Simulation summary

Formula & Symmetry & System & Method & Remark & Maximum PF/τ at 300 K [×10¹⁰ W/(m K² s)] & Maximum PF/τ at 600 K [×10¹⁰ W/(m K² s)] & Maximum PF/τ at 900 K [×10¹⁰ W/(m K² s)] \\
\hline
Hf(AsO4)F & #12 & p-type carriers & HSE06+SOC & The holes are so heavy that they may hop rather than move in bands, which the calculation assumes & 15 & 18 & 19 \\
SrCu2O4 & #88 & conduction electrons & HSE06+SOC & - & 7.0 & 14 & 18 \\
double perovskite Ca2LuNbO6 & - & p-type carriers & r2SCAN+SOC & - & 13 & 16 & 15 \\
La5AgSe8 & #82 & conduction electrons & r2SCAN+SOC & - & 3.5 & 11 & 19 \\